According to SOGGA, trigonal Y₁₈AgPd₁₁Cu₆ in P31m has a density of states within about 0.4 eV of the Fermi level of 0.694 states/eV per atom.
At the optPBE-vdW level, rhombohedral Y₈As₃PS₄ in R3̄m shows a density of states within about 0.4 eV of the Fermi level of 0.332 states/eV per atom.
At the r2SCAN level, a neutral Pt-site vacancy (next to 4 In, 6 Pd and 2 Pt) in monoclinic PtPdIn in C2/m (supercell size: 36 atoms) shows a density of states within about 0.4 eV of the Fermi level of 0.326 states/eV per atom.
According to optB88-vdW, tetragonal Hf₂NbGe in P4/mmm has a density of states within about 0.4 eV of the Fermi level of 0.763 states/eV per atom.
At the r2SCAN level, In substituting for Ti in Ti3Pt in Pm-3n (1 in 24) shows a density of states within about 0.4 eV of the Fermi level of 1.089 states/eV per atom.
According to SOGGA, substitutional Fe on the Mn site in monoclinic Na₂MnSnO₄ in P2/m (on 1 of 4 sublattice sites) has a density of states within about 0.4 eV of the Fermi level of 0.216 states/eV per atom, a spin polarisation near the Fermi level of 10.59 %, a net spin moment of the cell of 19.01 μB and a largest spin moment on one atom of 4.403 μB.
According to HSE06, a neutral La vacancy in LaCu4AsP2 in P4/nmm (32-atom cell) has a density of states within about 0.4 eV of the Fermi level of 0.219 states/eV per atom.
According to HSE06, Gd substituting for La in LaY2Ni4Zn2 in C2/m (1 in 4) has a density of states within about 0.4 eV of the Fermi level of 0.487 states/eV per atom, a spin polarisation near the Fermi level of 1.54 %, a net spin moment of the cell of 7.269 μB and a largest spin moment on one atom of 7.110 μB.
At the vdW-DF3-opt1 level, substitutional Ag on the Ru site in cubic Nb₆RuAu in Pm3̄ (on 1 of 4 sublattice sites) shows a density of states within about 0.4 eV of the Fermi level of 0.954 states/eV per atom.
According to HSE06, substitutional Ni on the Co site (12-fold site) in rhombohedral Ti₄Co₇Ge₃Si₃ in R3m (on 1 of 14 sublattice sites) (remark: doubtful: the cells may differ in a second way, such as a distortion that only some of them made, so their differences needn't come from the stated change) has a density of states within about 0.4 eV of the Fermi level of 0.471 states/eV per atom.
At the r2SCAN level, tetragonal Pd₄AuIn₃ in P4/mmm shows a density of states within about 0.4 eV of the Fermi level of 0.351 states/eV per atom.
At the HSE06 level, neutral Ru on the Ge site in tetragonal Ru₄Zn₂GaGe in P4/mmm (supercell size: 32 atoms) shows a density of states within about 0.4 eV of the Fermi level of 0.805 states/eV per atom.